Within PW91, a (110)-oriented orthorhombic GeSiO4 surface in C2221, #20 (t_film = 10.0 Å) is found to have an ionisation energy of 7.86 eV.
Ga substituting for Si (site 4 of 4) in SnSi4C3Ge2 in P3m1 (25% Ga) was studied in r2SCAN+D3(BJ), where its N(E) within ~0.4 eV of E_F equals 0.133 states/eV per atom.
Within LDA, a (11-20)-oriented trigonal AlBN2 surface in P3m1, #156 (t_film = 5.7 Å) is found to have an electron affinity of 3.11 eV.
Within GGA-PBE, a vanadium atom occupying a Zr lattice site (site 1 of 2) in monoclinic HfNbZr2Ti2N6 in Pm, #6 (1 in every 4 substituted) (remark: doubtful: it includes the strain energy of another functional's geometry) is found to have a substitution energy E_sub of 1.60 eV.
A sheet of Mo3WS8 was studied in GGA-PBEsol, where its ΔH_f equals -0.96 eV atom⁻¹.
A N atom occupying a C lattice site (N_{C}) (site 6 of 8) in trigonal TiSiC2 in P3m1, #156 (1 in every 24 substituted) was studied in GGA-PBE, where its net spin magnetisation per cell equals 0.998 Bohr magnetons and its largest local magnetic moment (spin contribution) equals 0.134 Bohr magnetons.
Within MACE-MPA-0 (machine-learned potential), monoclinic yttrium orthoniobate in P21, #4 is found to have a K_0 of 129 GPa.
triclinic Si6Ge5C in P1, #1 was studied in GGA-PBEsol, where its crystallographic density D_x equals 3.931 g/cm^3, its average nearest-neighbor distance ⟨d_NN⟩ equals 2.190 Å, its lattice constant a equals 6.536 Å, its lattice parameter b equals 6.537 Å, its c-axis length equals 6.551 Å and its average distance between Ge and its 4 nearest neighbours equals 2.393 Å.